1. Ti3Si3N8 (space group P-6, hexagonal): PBE bulk modulus 179 GPa